First-principles data

transition-state theory on HSE06-D3(BJ)//r2SCAN+rVV10 run on AlN(0001) with θ(NH2) = 0.75 and θ(NH3) = 0.25 per top-layer Al atom, reaction N-H* + MoO2Br2 → N-MoO2Br* + HBr, surface cell area 1.00 nm², p = 10 Pa (remark: r2SCAN+rVV10 missed its lab check on sticking probabilities; includes a surface proton's move; the polar slab has an unscreened field) finished: Arrhenius activation energy of the reaction from the adsorbed state (250 °C) = 0.60 eV, log10 of the rate constant of the reaction from the adsorbed state in s⁻¹ (250 °C) = 7.9
PBEsol ΔSCF on r2SCAN+rVV10 geometries run on clean (0001)-oriented α-Al2O3 surface, surface Al atom (bonded to 3 O, and to C of the adsorbate; 0.4 Å above the adsorbate-free surface's top heavy atom) beside intact adsorbed GaEt3, coverage 0.73 × 10¹⁴ cm⁻² (remark: its lab check passed, but had no case like this; at best metastable, as a reacted form is lower) finished: core-level Al 2p3/2 binding-energy shift (relative to the substrate's own line) = -0.23 eV
r²SCAN run on In2O3 in the amorphous phase, O atom (bonded to 4 In; 3.18 Å from the defect) at an O vacancy (charge 0; the missing O was bonded to 3 In; nearest metals In at 1.5 Å, In at 2.0 Å, In at 2.3 Å, In at 3.4 Å and In at 3.6 Å) (remark: such values missed their lab check; a learned potential made the glass; it may ionize in a larger cell) finished: quadrupole coupling C_Q of ¹⁷O = -1.96 MHz, field-gradient asymmetry η = 0.06
RPBE//r2SCAN+rVV10 run on 4H-SiC(0001), with one H on each top Si atom, after adsorbing 6.1 O per nm², removal of one surface atom as SiO(g), simulation cell with a 0.98 nm² cross-section parallel to the surface (remark: not checked against measurements; a rebuilt layer, which a real surface needn't reach; an upper bound; on the hexagonally stacked one of this polytype's two terraces; this coverage is unstable against its neighbours, or a lower structure was missed) finished: removal energy (at the easiest site found, with any ligands taken from the surface) = 7.96 eV
PBEsol on HSE06 geometries run on alpha-quartz SiO2 (space group P3221), defect pair of aluminum at the silicon position and hydrogen in an interstitial position (Al(Si)–H(i)), charge -1, spin 1/2, about C1 symmetry, nucleus: Si with 4 O at 1.57 to 1.63 Å, 3.52 Å from the atom with the most spin (remark: this charge is never the stable one; the isotropic part lacks core polarization) finished: isotropic ²⁹Si hyperfine coupling a = -8.31 MHz, axial ²⁹Si hyperfine coupling b (A∥ = a + 2b) = -0.82 MHz
RPBE//r2SCAN+rVV10 run on bare Ru(0001), reaction SiCl4 → SiCl3* + Cl* (dissociative adsorption), 1.01 nm² cell (remark: r2SCAN+rVV10 missed its lab check on barriers) finished: activation barrier (from the adsorbed state) = 0.35 eV, transition-state energy (relative to the separated reactants) = 1.15 eV, overall barrier (largest rise from any state to a later one) = 1.15 eV
r2SCAN with half a core hole run on amorphous InGaZnO_x (In/Ga/Zn molar ratio 2/1/1), mean spectrum of 8 random O atoms, defect-free, melt-quenched sample 4, broadened by 1 eV, energy scale aligned to the experimental peak of ZnO (remark: such values missed their lab check; a learned potential made the glass) finished: onset of the O K-edge absorption (where the cross-section reaches 0.25 Mb) = 531.52 eV, centroid of the O K-edge absorption (over 528 to 548 eV) = 538.65 eV, peak energy of the O K-edge absorption (1st of 3 peaks) = 533.3 eV, peak energy of the O K-edge absorption (2nd of 3 peaks) = 535.4 eV, peak energy of the O K-edge absorption (3rd of 3 peaks) = 539.8 eV
HSE06 run on cubic BAs (space group F-43m), vacancy of B, net spin 2 μB at charge -1 and 1 μB at charge -2 (remark: the spin is unsure; such values missed their lab check) finished: relaxation energy (charge -1, from the geometry of charge -2) = 0.13 eV, Huang Rhys factor (charge -1, from the geometry of charge -2) = 6.9, effective phonon energy (charge -1, along the -1/-2 configuration coordinate) = 19 meV, relaxation energy (charge -2, from the geometry of charge -1) = 0.13 eV, Huang Rhys factor (charge -2, from the geometry of charge -1) = 7.2, effective phonon energy (charge -2, along the -1/-2 configuration coordinate) = 18 meV
r2SCAN on r2SCAN+rVV10 geometries run on bare Mo(110), O atom (bonded to Ru, and to 3 Mo of the surface; one of 3 alike) of intact adsorbed RuO4, coverage 0.89 per nm² (remark: partly dissociated, with a bond stretched by over 18%; at best metastable, as a reacted form is lower) finished: Bader charge of O (ground state) = -1.11 e, Bader charge of O (with the core hole, counting its charge) = -0.78 e, adsorbate's gain of Bader electrons with the core hole (which overstates the charge transfer) = 0.73, range of the initial-state O 1s shifts over the like atoms (highest less lowest) = 0.07 eV
r²SCAN run on InGaZnO4 (amorphous, low density, 4.75 g/cm³), O atom (bonded to 2 In, 1 Ga and 1 Zn; 2.85 Å from the defect) at an O vacancy holding two H (charge +2; as one H on metal and a hydroxyl; the missing O was bonded to 2 In, 1 Ga and 1 Zn; nearest metals Zn at 2.0 Å, Ga at 2.1 Å, In at 2.6 Å, In at 2.7 Å and Ga at 3.3 Å) (remark: not checked against measurements; a learned potential made the glass; without the cell's charged background, about 0.2 eV higher per unit of positive charge; with the core hole its sign may differ) finished: initial-state O 1s binding-energy shift (relative to its element's mean in the defect-free film) = 0.20 eV, initial-state O 1s binding-energy shift (relative to the same atom without the defect) = 0.24 eV
HISS run on beta-Ga2O3, defect pair of an oxygen monovacancy and hydrogen in an interstitial position (V(O)–H(i)), oxygen site having 3 gallium neighbours, mean distance 1.91 Å, excess of spin-up over spin-down worth 1 μB at charge +2 and 0 μB at charge +1, charge +2 relaxed to a metastable form (remark: one charge is never the lowest (negative U); the pair isn't bound at some charges; such values missed their lab check) finished: effective phonon energy (charge +2, along the +2/+1 configuration coordinate) = 32 meV, relaxation energy (charge +1, from the geometry of charge +2) = 1.58 eV, Huang Rhys factor (charge +1, from the geometry of charge +2) = 38, effective phonon energy (charge +1, along the +2/+1 configuration coordinate) = 37 meV, emission width at 0 K (electron capture at charge +2) = 0.63 eV
r2SCAN+rVV10 run on clean monoclinic ZrO2(-111) surface, ligand transfer O* + Hacnac → O-H* + acnac* (acnac = 4-iminopent-2-en-2-olate), which hands acnac to a top Zr atom (originally bonded to 6 O), simulation cell with a 1.33 nm² cross-section parallel to the surface finished: O-Zr distance at the transition state (a bond that the reaction forms) = 2.20 Å, H-O distance at the transition state (a bond that the reaction forms) = 1.27 Å, H-N distance at the transition state (a bond that the reaction breaks) = 1.25 Å, lower bound on the transition state's imaginary frequency = 921 cm-1